Computed values

1. a rearranged form of bare C54-TiSi2(001), after adsorbing 11.5 Br per nm², 1.57 nm² cell: r2SCAN+rVV10 (remark: a rebuilt layer, which a real surface needn't reach) number of broken back bonds per cell 32
2. anatase TiO2(001), initially without adsorbates, modified by swapping 3.1 O per square nanometre for 2 Br apiece, 1.28 nm² surface cell: r2SCAN+rVV10 (remark: a rebuilt layer, which a real surface needn't reach; the starting surface has a lower form) number of broken back bonds per cell 4
3. Ag(111) surface carrying 10.4 adsorbed hydrogen atoms per nm², with no termination before adsorption, 0.86 nm² surface cell: r2SCAN+rVV10 number of broken back bonds per cell 0
4. initially bare Ru(10-10), after adsorbing 4.4 S per nm², 0.92 nm² cell: r2SCAN+rVV10 (remark: r2SCAN+rVV10's magnetism here may be an artefact) number of broken back bonds per cell 0
5. α-cristobalite SiO2(101) in reconstructed form, with surface NH2, after adsorption of 0.6 HCl per nm², 1.63 nm² surface cell: r2SCAN+rVV10 (remark: the surface is metastable, as it has a lower form) number of broken back bonds per cell 0
6. reconstructed hydroxylated tetragonal SrTiO3(001) with SrO termination, μ2-OH bridging two Sr plus lattice OH, after adsorption of 5.0 HCl/nm², 1.21 nm² surface cell: r2SCAN+rVV10 (remark: a rebuilt layer, which a real surface needn't reach) number of broken back bonds per cell 13
7. H-covered 4H-SiC(000-1) face (H:C = 1:1 in the top layer) after 1.0 H per nm² are replaced by I, 0.98 nm² surface cell: r2SCAN+rVV10 (remark: on the hexagonally stacked one of this polytype's two terraces) number of broken back bonds per cell 0
8. reorganized form of the bare monoclinic ZrO2 (001) facet after removal of 11.2 O/nm² and addition of 2 F in place of each, 1.07 nm² surface cell: r2SCAN+rVV10 (remark: a rebuilt layer, which a real surface needn't reach) number of broken back bonds per cell 12
9. initially bare rutile SnO2(110) surface at HBr coverage of 4.7 nm⁻², 1.29 nm² surface cell: r2SCAN+rVV10 (remark: sensitive to the slab's thickness) number of broken back bonds per cell 0
10. hydroxylated MgO(111), with 13.1 bridging OH per nm², after replacing 6.6 OH per nm² by F, 0.92 nm² cell: r2SCAN+rVV10 number of broken back bonds per cell 0
11. Pd(111) surface carrying 5.1 adsorbed oxygen atoms per nm², with no termination before adsorption, 0.79 nm² surface cell: r2SCAN+rVV10 (remark: a rebuilt layer, which a real surface needn't reach; its electronic state is in doubt; r2SCAN+rVV10's magnetism here may be an artefact) number of broken back bonds per cell 3
12. Cl-exchanged Ge(110):H (one H per top Ge atom) with 6.6 H per nm² converted to Cl, 1.36 nm² surface cell: r2SCAN+rVV10 number of broken back bonds per cell 0
13. initially bare (110) surface of rutile GeO2 after exchanging 5.6 oxygen atoms per square nanometer for 2 chlorine atoms apiece, 1.07 nm² surface cell: r2SCAN+rVV10 (remark: a rebuilt layer, which a real surface needn't reach; sensitive to the slab's thickness) number of broken back bonds per cell 23
14. initially bare NbN(100), after replacing 1.3 N per nm² by 3 Cl each, 0.78 nm² cell: r2SCAN+rVV10 number of broken back bonds per cell 0
15. GaN(10-10) whose top Ga and N atoms carry one NH2 and one H respectively, after Cl has displaced 6.1 NH2 per nm², 0.99 nm² surface cell: r2SCAN+rVV10 number of broken back bonds per cell 0
16. a rearranged form of fluorinated wurtzite ZnO(10-10), with F, after adsorbing 0.7 HF per nm², 1.34 nm² cell: r2SCAN+rVV10 (remark: a rebuilt layer, which a real surface needn't reach) number of broken back bonds per cell 3